fcc Al(100) surface with one C adatom per surface cell, 128 Å² surface cell | DFT (r2SCAN) | mean Al-C bond length at the interface with the substrate, added-atom bonds only: 2.06 Å
fcc Al(111) under a thin melt-quenched SiC layer, layer of 43 atoms per nm², mean of 2 samples, 111 Å² surface cell | DFT (r2SCAN) (remark: a learned potential made the layer) | mean Al-C bond length at the interface with the substrate, added-atom bonds only: 2.04 Å | mean Al-Si bond length at the interface with the substrate, added-atom bonds only: 2.63 Å
RhAl(110) surface (CsCl prototype) with one carbon adatom per simulation cell, 100 Å² surface cell | DFT (r2SCAN) | mean Al-C bond length at the interface with the substrate, added-atom bonds only: 1.91 Å | mean Rh-C bond length at the interface with the substrate, added-atom bonds only: 2.09 Å
Al-terminated CsCl-type NiAl(100) with one adsorbed C atom per cell, 131 Å² surface cell | DFT (r2SCAN) | mean Al-C bond length at the interface with the substrate, added-atom bonds only: 2.01 Å | mean Ni-C bond length at the interface with the substrate, added-atom bonds only: 2.21 Å
CsCl-type IrAl(110) exposed to 7.9 carbon atoms per nm², deposited randomly, post-deposition annealed, mean of 2 samples, 101 Å² surface cell | DFT (r2SCAN) | mean Al-C bond length at the interface with the substrate, added-atom bonds only: 2.04 Å | mean Ir-C bond length at the interface with the substrate, added-atom bonds only: 2.12 Å